First-principles data

Formula, Symmetry, Case, Theory, Remark, Result, experiment
W₂MnPtNi₂, P4mm, -1.6% biaxial strain in the (100) plane, DFT-r2SCAN, -, density of states within about 0.4 eV of the Fermi level 0.759 states/eV per atom; largest spin moment on one atom 3.333 μB, -
MgSc₃S, Cmcm, -, TM, doubtful: it includes the strain energy of another functional's geometry, formation energy -0.8 eV/atom, -
TiTa₂Se₄, C2/m, -, PET-OMat-S (machine-learned potential), -, formation energy -0.9 eV/atom, -
tetragonal WO₃, P4/ncc, "+3.6% uniaxial strain along [100], other dimensions held", B3LYP, -, computed smallest direct gap 1.960 eV, "unstrained WO3 (P21/c): smallest direct gap = 3.5 eV (direct optical gap, photoelectrochemical)"
Fe₃PtPdNi₇, Pmmm, -, BEEF-vdW, -, density of states within about 0.4 eV of the Fermi level 0.942 states/eV per atom; spin polarisation near the Fermi level -64.27 %; largest spin moment on one atom 2.984 μB, -
Zr₄NiPt₃Ge₄, Pm, -, DFT-PBEsol, -, formation energy -1.0 eV/atom, -
Cu₂CoSiTe₄, I4̄2m, -, DFT-PBEsol, not the ground state, magnetic moment 0.2 μB/atom, -
VAu₄, C2/m, +3% biaxial strain in the (100) plane, DFT-PBEsol, -, volume 17 Å³/atom, -